a Hf$_{4}$C$_{3}$S(0001) slab (P6$_{3}$/mmc, hexagonal) was studied in r2SCAN, where its electron work function equals 5.07 eV.
a Ca$_{6}$RuBi$_{2}$(100) slab (P2$_{1}$/c, monoclinic) was studied in r2SCAN, where its electron work function equals 2.52 eV.
Within r2SCAN, an Y$_{4}$ZrRu$_{2}$N(311) slab (C2/c, monoclinic) is found to have an electron work function of 2.84 eV.
Within r2SCAN, a TlGe$_{2}$Te$_{3}$(010) slab (Imm2, orthorhombic) is found to have an electron work function of 4.97 eV.
Within r2SCAN, a Tb$_{2}$Fe$_{3}$Al(10-11) slab (P6$_{3}$/mmc, hexagonal) is found to have an electron work function of 2.97 eV.
Within r2SCAN, a Sc$_{3}$GaC(110) slab (Pm-3m, cubic) is found to have an electron work function of 2.40 eV.
a Rh$_{2}$Te(101) slab (I4/mmm, tetragonal) was studied in r2SCAN, where its electron work function equals 4.53 eV.
a Pb$_{4}$Bi$_{3}$(14-50) slab (R-3, rhombohedral) was studied in r²SCAN+rVV10, where its electron work function equals 4.07 eV.
a Hg(310) slab (Im-3m, cubic) was studied in r2SCAN, where its electron work function equals 4.27 eV. In experiments on Hg (solid, R-3m), the work function is 4.49 eV.
a Ca$_{3}$Ni$_{2}$Ga$_{3}$(041) slab (Cmcm, orthorhombic) (non-spin-polarized) was studied in r2SCAN, where its electron work function equals 2.74 eV.
The (110) surface of PrNi5P2 (Immm) (no spin) was studied in r2SCAN, where its electron work function equals 3.30 eV.
The (013) surface of Fe4Ni3 (P-1) was studied in r2SCAN, where its electron work function equals 4.90 eV.
Within r2SCAN, a FeNi$_{2}$Pt(113) slab (P4$_{2}$/mmc, tetragonal) is found to have an electron work function of 4.79 eV.
Within r2SCAN, a CoNiSi(310) slab (C2/m, monoclinic) is found to have an electron work function of 4.85 eV.
a ZrTa$_{4}$N$_{6}$(10-12) slab (P6$_{3}$22, hexagonal) was studied in r2SCAN, where its electron work function equals 3.34 eV.
a Nb$_{2}$CN(10-17) slab (R-3m, rhombohedral) was studied in r2SCAN, where its electron work function equals 3.63 eV.
The (01-12) surface of Li5Al4 (P-3m1) was studied in r2SCAN, where its electron work function equals 3.62 eV.
Within r2SCAN, a Mn$_{2}$Co$_{4}$AlSn(10-10) slab (R-3m, rhombohedral) is found to have an electron work function of 4.31 eV.
Within r2SCAN, an YbGa$_{2}$N$_{2}$(11-22) slab (P6$_{3}$/mmc, hexagonal) is found to have an electron work function of 3.59 eV.
a Cu$_{6}$Zn$_{6}$Al(010) slab (Fmm2, orthorhombic) was studied in r2SCAN, where its electron work function equals 4.72 eV.
a Cu$_{7}$Be$_{6}$(01-12) slab (R-3m, rhombohedral) was studied in r2SCAN, where its electron work function equals 4.76 eV.
a Sc$_{2}$GaGeO$_{2}$(114) slab (P-4m2, tetragonal) was studied in PBEsol, where its electron work function equals 3.23 eV.
a NiSn$_{2}$(110) slab (Fm-3m, cubic) (non-spin-polarized) was studied in r2SCAN, where its electron work function equals 4.48 eV.
Within r2SCAN, the (10-10) surface of MnCo3 (P63/mmc) is found to have an electron work function of 4.25 eV.
Within r2SCAN, the (011) surface of Be2Mn2Al3Rh5Se16 (P2/m) is found to have an electron work function of 5.49 eV.
Within r2SCAN, a Cu$_{4}$Te$_{5}$Se(100) slab (Pmmn, orthorhombic) is found to have an electron work function of 5.06 eV.
The (01-11) surface of ThMg2Bi2 (P-3m1) was studied in r2SCAN, where its electron work function equals 3.52 eV.
Within r²SCAN+rVV10, the (110) surface of TlTe3 (Im-3m) is found to have an electron work function of 4.37 eV.
a La$_{2}$AlI$_{2}$(0001) slab (P-3m1, trigonal) was studied in r2SCAN, where its electron work function equals 4.37 eV.
a Fe$_{5}$Co$_{24}$(110) slab (I-43m, cubic) was studied in r2SCAN, where its electron work function equals 4.60 eV.
Within r²SCAN+rVV10, the (100) surface of Ta5SiSb2 (I4/mcm) is found to have an electron work function of 4.23 eV.
a B20 MnSi(210) slab was studied in r2SCAN, where its electron work function equals 4.42 eV.